Computed values

Compound  Space group  System  Method  Remark  Result
Nb$_3$TiCN$_3$  P4/mmm, #123  +2% biaxial strain in the (001) plane  DFT (PBEsol)  doubtful  energy relative to the unstrained cell 15.29 meV/atom
SnCdTl$_2$Te$_4$  I$\bar{4}$2m, #121  +1.5% uniaxial strain along [110], other dimensions held  MACE-MPA-0 (machine-learned potential)  -  energy relative to the unstrained cell 0.654 meV/atom; uniaxial stress, positive in tension 0.395 GPa
WSSe  P-3m1  -1.5% uniaxial strain along [11-20]  PBE+D3(BJ)  -  energy relative to the unstrained cell 2.939 meV/atom; uniaxial stress, positive in tension -3.401 GPa
Si5GeN8  Cc  +2% biaxial strain in the (001) plane, other dimensions held  CHGNet 0.3.0 (machine-learned potential)  -  energy relative to the unstrained cell 10.48 meV/atom; mean in-plane stress, positive in tension 7.456 GPa
antifluorite Rb2Se  Fm-3m  +2.4% biaxial strain in the (110) plane  r2SCAN+D3(BJ)-ATM  -  energy relative to the unstrained cell 3.774 meV/atom; mean in-plane stress, positive in tension 0.583 GPa
Al$_2$In$_2$N$_3$As  Pm, #6  +3.38% shear strain between [100] and [010]  DFT (PBEsol)  -  energy relative to the unstrained cell 2.430 meV/atom; shear stress 1.501 GPa
ZrMo2O8  P-3m1  -1.5% biaxial strain in the (0001) plane  PBE+D3(BJ)  -  energy relative to the unstrained cell 2.269 meV/atom; mean in-plane stress, positive in tension -1.614 GPa
VN  P6$_3$/mmc, #194  +1% biaxial strain in the (0001) plane  PET-OMat-S (machine-learned potential)  -  energy relative to the unstrained cell 3.373 meV/atom; mean in-plane stress, positive in tension 6.105 GPa
Ni$_6$SbTe$_2$  I4mm, #107  +1% biaxial strain in the (110) plane  PET-MAD-S 1.6 (machine-learned potential)  -  energy relative to the unstrained cell 1.470 meV/atom; mean in-plane stress, positive in tension 1.494 GPa
ordered Cd$_{0.5}$Zn$_{0.5}$S  P3m1, #156  -2.4% biaxial strain in the (0001) plane  AM05  -  energy relative to the unstrained cell 10.04 meV/atom; mean in-plane stress, positive in tension -2.813 GPa
WMoSe4  Pmma  +1% biaxial strain in the (001) plane  PBE+D3(BJ)  -  energy relative to the unstrained cell 1.604 meV/atom; mean in-plane stress, positive in tension 1.261 GPa
Y9Sc2InN12  C2/m  +3% uniaxial strain along [001]  PET-OMat-S (machine-learned potential)  -  energy relative to the unstrained cell 11.09 meV/atom; uniaxial stress, positive in tension 8.483 GPa
Al$_2$LuLaO$_6$  I$\bar{4}$2m, #121  +2% biaxial strain in the (001) plane  DFT (PBE)  -  energy relative to the unstrained cell 7.481 meV/atom; mean in-plane stress, positive in tension 5.399 GPa
Cs2YAsSe  P-6m2  +1% biaxial strain in the (0001) plane  DFT (LDA)  -  energy relative to the unstrained cell 1.849 meV/atom; mean in-plane stress, positive in tension 0.798 GPa
CuCs$_2$F$_6$  Fm$\bar{3}$m, #225  -3% biaxial strain in the (001) plane  PET-OMat-S (machine-learned potential)  -  energy relative to the unstrained cell 0.454 meV/atom; mean in-plane stress, positive in tension -0.353 GPa
greenockite (CdS)  -  +2% uniaxial strain along [11-20], other dimensions held  DFT (PBEsol)  -  energy relative to the unstrained cell 2.141 meV/atom; uniaxial stress, positive in tension 1.686 GPa
CdLi$_2$SiO$_4$  C2/m, #12  +2.4% biaxial strain in the (001) plane, other dimensions held  PET-OMAD-S (machine-learned potential)  -  energy relative to the unstrained cell 8.141 meV/atom; mean in-plane stress, positive in tension 5.271 GPa
HfGeO$_4$  Cmmm, #65  +5.4% shear strain between [001] and [100]  MACE-MPA-0+D3(BJ) (machine-learned potential)  -  energy relative to the unstrained cell 16.16 meV/atom; shear stress 8.707 GPa
β-SiC  -  -1.5% uniaxial strain along [110]  DFT (r2SCAN)  -  energy relative to the unstrained cell 3.762 meV/atom; uniaxial stress, positive in tension -7.583 GPa
ordered Ta$_{0.25}$Nb$_{0.75}$O$_2$  Cmmm, #65  +1% uniaxial strain along [001]  SevenNet-0 (machine-learned potential)  -  energy relative to the unstrained cell 0.495 meV/atom; uniaxial stress, positive in tension 1.236 GPa
layered hexagonal AlN  P63/mmc  -1.5% biaxial strain in the (10-10) plane  DFT (r2SCAN)  -  energy relative to the unstrained cell 4.867 meV/atom; mean in-plane stress, positive in tension -5.299 GPa
ordered Sc$_{0.5}$Al$_{0.5}$N  R3m, #160  +0.75% biaxial strain in the (10-10) plane  PET-OMat-S (machine-learned potential)  -  energy relative to the unstrained cell 1.407 meV/atom; mean in-plane stress, positive in tension 2.291 GPa
CdInAlO4  R3m  +0.75% biaxial strain in the (0001) plane  DFT (PBEsol)  -  energy relative to the unstrained cell 0.825 meV/atom; mean in-plane stress, positive in tension 1.620 GPa
tetragonal BaO$_2$  I4/mmm, #139  +2% biaxial strain in the (110) plane, other dimensions held  MACE-MPA-0 (machine-learned potential)  -  energy relative to the unstrained cell 8.030 meV/atom; mean in-plane stress, positive in tension 3.461 GPa
B2 HgLi  -  +1.5% uniaxial strain along [110]  PET-OMat-S (machine-learned potential)  -  energy relative to the unstrained cell 0.759 meV/atom; uniaxial stress, positive in tension 0.865 GPa
MoSi$_3$C$_4$  Cm, #8  -3% uniaxial strain along [001]  MACE-MPA-0 (machine-learned potential)  -  energy relative to the unstrained cell 8.362 meV/atom; uniaxial stress, positive in tension -8.023 GPa
KCO$_2$  Pbam, #55  +1.5% shear strain between [010] and [001]  DFT (PBE)  -  energy relative to the unstrained cell 0.056 meV/atom; shear stress 0.078 GPa
Mo$_5$WNb  Fmm2, #42  +0.8% uniaxial strain along [001]  PET-OMAD-S (machine-learned potential)  -  energy relative to the unstrained cell 0.725 meV/atom; uniaxial stress, positive in tension 1.794 GPa
Al2PAs  P3m1  -1% uniaxial strain along [0001]  GFN1-xTB (tight binding)  -  energy relative to the unstrained cell 0.832 meV/atom; uniaxial stress, positive in tension -1.241 GPa
Fe6PtCo  P4/mmm  +1.5% biaxial strain in the (110) plane  EAM (force field)  -  energy relative to the unstrained cell 3.396 meV/atom; mean in-plane stress, positive in tension 3.164 GPa
Pb$_2$MgS$_2$Se  Immm, #71  -2.4% biaxial strain in the (001) plane  revPBE  -  energy relative to the unstrained cell 9.302 meV/atom; mean in-plane stress, positive in tension -2.470 GPa
Si$_2$N$_2$O  Cmc2$_1$, #36  +2.4% uniaxial strain along [010], other dimensions held  DFT (PBE)  -  energy relative to the unstrained cell 5.265 meV/atom; uniaxial stress, positive in tension 6.110 GPa